Computed values

Li₂PdIn (#216) | HSE (remark: not checked against measurements) | ρ₀λ product (constant mean free path approximation) 8.94 ×10⁻¹⁶ Ω m²
substitutional Ta at a lattice site 0.7 Å below the stepped Rh(211) surface | rev-vdW-DF2 (remark: this method missed its lab check on pure metals) | E_f(Ta_Rh) with respect to solid Ta and Rh -1.97 eV | segregation energy relative to the equivalent site 4.5 Å below the surface (negative if this site is favored) -0.09 eV
isolated neutral Zr–Ta diatomic system, lowest state found, head-on (180° c.m. scattering), c.m. energies | scalar-relativistic LDA (remark: not checked against measurements) | closest-approach distance at 300 eV 0.931 Å | closest-approach distance at 1000 eV 0.697 Å | closest-approach distance at 3000 eV 0.516 Å
isolated neutral Ar–Re diatomic system, putative electronic ground state | scalar-relativistic r2SCAN | E(next) − E(lowest) for the electron configurations found at R = 0.35 Å 0.45 eV | E(next) − E(lowest) for the electron configurations found at R = 0.6 Å 0.08 eV | E(next) − E(lowest) for the electron configurations found at R = 0.7 Å 0.05 eV | E(next) − E(lowest) for the electron configurations found at R = 0.9 Å 0.22 eV | E(next) − E(lowest) for the electron configurations found at R = 1 Å 0.77 eV | E(next) − E(lowest) for the electron configurations found at R = 1.1 Å 0.83 eV
densified amorphous SiO2, reaction Si-O + HF → Si-F + H-O of one molecule with one Si-O bond, at one 1.65 Å bond picked for a low transition state, with the attacked Si bonded to 4 O, and the leaving O to 2 Si at an angle of 123° to the bond | PBE0-D3(BJ) on r2SCAN+rVV10 geometries (remark: the glass is a bond-switching model) | theoretical Eg(Γ) before the molecule arrives 8.34 eV | theoretical zone-center band gap of the supercell with the intact molecule next to the reaction site 8.33 eV | theoretical zone-center band gap of the transition-state supercell 8.14 eV | theoretical Γ-point band gap of the product supercell 8.38 eV
the aqueous cleavage of the Si-O bond of Si(OH)2F-OSiH3 (a cluster model of SiO2) by HCl, 3 further explicit waters, etchant at 1 mol/L, its parts already together, a second alternative to the lowest path found, associative path | ωB97M-V/SMD//B3LYP-D4 (remark: this method missed its lab check) | Gibbs free energy barrier at 25 °C (largest rise from the reactants or any preceding minimum) 91.8 kJ mol⁻¹
elementary step SiHCl₂* + * → SiHCl* + Cl* on NiSi₂(111) with Si termination | RPBE//rev-vdW-DF2 (remark: not checked against measurements) | ΔE_rxn (species adsorbed separately) -0.05 eV
monoclinic HfO₂, substitutional gold impurity at the hafnium site, spin state with total moment 0 μB for defect charge -3 and 1 μB for defect charge -4 | DD-r2SCAN (remark: it has rearranged away from the named sites; one charge is never the lowest (negative U); the host also self-traps holes; such values missed their lab check) | luminescence band width at 0 K for capture of a hole by the defect with charge -4 0.50 eV
C-adsorbed PdSi(010) surface in the MnP structure, 1 C atom per cell, 137 Å² surface supercell | LAK + Boltzmann transport (remark: the same calculation in r2SCAN missed its lab check on pure metals) | 1 − p, with p the Fuchs specularity parameter (0 for specular reflection) 0.794 | dρ/d(1/t) per surface in the thick-film limit, averaged over transport directions 17.99 μΩ cm nm | one surface's contribution to (ρ − ρ0)d in a thick film with current along [100] 15.12 μΩ cm nm | one surface's contribution to (ρ − ρ0)d in a thick film with current along [001] 20.85 μΩ cm nm | diffuse scattering cross-section per defect, σ_diff 42.1 Å² | resistivity-thickness product increment from surface defects, per unit areal density (1 nm⁻²), referenced to the clean surface 9.53 μΩ cm nm
H-terminated Si(100)-(2×1) (one H per dimer atom), etch step (*Si)2(*SiH)CF + HF(g) → (*Si)(*SiH)CHF + *SiF (HF breaking the C-Si back bond; C in place of the reacting Si atom), simulation cell of 1.18 nm² | r2SCAN+rVV10 | change in surface-normal dipole per cell at the TS vs. the pre-reaction surface (outward positive) -0.08 e Å | TS Hirshfeld charge (reacting Si atom) 0.14 e | TS Hirshfeld charge (reacting C atom) -0.11 e | TS Hirshfeld charge (reacting F atom) -0.17 e | TS Hirshfeld charge (reacting H atom) 0.05 e | change in outward dipole moment per cell from the initial surface to the adsorbed products -0.01 e Å
beta-Si₃N₄, substitutional gold impurity at the silicon site, charge 0, spin 1/2, about C1 symmetry, nucleus: N with 2 Si at 1.69 Å and 1 Au at 2.14 Å, with the most spin | PBEsol on HSE06 geometries (remark: the ground state is unsure) | a_iso(¹⁴N) 30.0 MHz | ¹⁴N anisotropic hyperfine constant b (A∥ = a + 2b) 13.5 MHz | ¹⁴N NQCC 2.94 MHz | Voronoi spin population of the atom 0.272 electrons
F on O's site in amorphous InGaZnO4, at an O site originally bonded to Zn at 1.91 Å, In at 2.16 Å, In at 2.16 Å, In at 2.29 Å | HISS (remark: a learned potential made the glass; not checked against measurements; one site in one model) | incorporation energy of ½F₂ into the O vacancy (initial charge 0, final charge +1, Fermi energy at the CBM, negative if exothermic) -4.53 eV | incorporation energy of ½F₂ into the O vacancy (initial charge +2, final charge +1, Fermi energy at the CBM, negative if exothermic) -6.09 eV
gaseous HfCp2(OMe)2, name: bis(cyclopentadienyl)dimethoxohafnium | binary-encounter-Bethe (BEB) theory on Hartree-Fock orbitals with an ωB97M-V threshold (remark: not checked against measurements; Hartree-Fock's electronic state may differ from DFT's) | maximum total electron-impact ionization cross section 33.5 Å² | electron energy at the peak of the ionisation cross section 78 eV
antiparallel-stacked HfSe₂ bilayer in the AbC AcB configuration, stacking sequence read from the bottom up, capital letters denote anions | rev-vdW-DF2 with spin-orbit coupling (remark: not checked against measurements) | zone-center VBM energy with the top-side vacuum level set to zero -5.389 eV | fraction of the VBM state localized on layer 1 from the bottom 79 % | fraction of the VBM state localized on layer 2 from the bottom 21 % | M-valley conduction band edge Ec relative to the vacuum level on the upper side -5.168 eV | projected weight of the lowest-energy conduction band state on layer 1 from the bottom 3 % | projected weight of the lowest-energy conduction band state on layer 2 from the bottom 97 %
gaseous ReCp(CO)2(OH2) | PBE0-D3(BJ) | molecular dipole moment 4.77 D | HOMO eigenvalue -5.66 eV | theoretical ε_LUMO − ε_HOMO 4.29 eV | zero-point vibrational energy 335.1 kJ mol⁻¹ | S⦵(298 K) 446 J/(mol K) | harmonic frequency of the strongest IR band 1973 cm^-1
LiGa (#227), after r2SCAN structural relaxation | r2SCAN + SOC + Boltzmann transport with a constant mean free path (remark: the same calculation in r2SCAN missed its lab check; may not be converged) | weak-field ordinary Hall coefficient at 295 K 6.53 ×10⁻¹⁰ m³/C